DFT results

crystal	case	method	remark	result
a-InGaZnO4 (low density, 5.24 g/cc)	O atom (bonded to 2 Ga and 2 Zn; 3.57 Å from the defect) at interstitial H (charge +1; as a hydroxyl; nearest metals Zn at 2.4 Å, Zn at 2.5 Å, In at 2.7 Å, Ga at 3.5 Å and In at 3.6 Å)	HSE06 on r2SCAN geometries	such values missed their lab check; a learned potential made the glass	¹⁷O C_Q 2.11 MHz
diffusion of the interstitial H along the (211) twin boundary in θ-CuAl2	-	r²SCAN	not checked against measurements	migration energy barrier in the [01-1] direction 0.58 eV; in-plane hopping barrier perpendicular to [01-1] 0.58 eV; excess migration barrier over bulk for the easiest direction 0.48 eV; migration barrier in the easiest direction minus the bulk's, plus the segregation energy 0.36 eV
F atom adsorbed on Ir(211) at a F precoverage of 5.5 nm⁻²	1.09 nm² cell	rev-vdW-DF2	-	shortest interfacial F–Ir bond, adsorbate F to surface Ir 1.89 angstrom
sinoite (Si2ON2)	Zn substituting for Si, in the growth that favours it most, with chemical potentials relative to the elements of -0.1 eV for Zn and -1.69 eV for Si	r2SCAN with HSE06 band edges + a polaron self-interaction correction	not checked against measurements	formation energy at the VBM for charge state -1 6.92 eV
[MoOF2(OH)3]²⁻ in aqueous solution	octahedral, doublet	B3LYP-D4/C-PCM with no outer waters	-	min. bond length (Mo-F) 2.029 angstrom; longest Mo–F bond length 2.094 angstrom; Mo–O(oxo) bond distance 1.713 angstrom; d_min(Mo–OH) 1.990 angstrom; Mo–OH bond length (max) 2.055 angstrom
gas-phase reaction Al(CH3)BrCl → AlBr + CH3Cl	-	rev-vdW-DF2//PBE0-D3(BJ)	not checked against measurements	ΔH_298K of reaction 266.2 kJ/mol
wurtzite AlN	N-site vacancy, charge +2, spin 1/2, about C3v symmetry, nucleus: Al with 3 N at 1.82 Å, 3.66 Å from the atom with the most spin	HSE	the isotropic part lacks core polarization	a_iso(²⁷Al) -8.17 MHz; b(²⁷Al) = (A∥ − A_iso)/2 2.60 MHz
Cl2(ads) on bare α-phase Al2O3(0001)	coverage 0.73 per nm², intact	r2SCAN+rVV10	at best metastable, as a reacted form is lower in r2SCAN+rVV10	E_def,surf 0.14 eV; adsorbate preparation energy 0.05 eV; interaction energy of the deformed adsorbate and surface -0.86 eV; nonlocal dispersion contribution to the adsorption energy -0.16 eV; zero-point vibrational energy difference upon adsorption 0.02 eV; top harmonic vibrational wavenumber of the adsorbate 428 cm⁻¹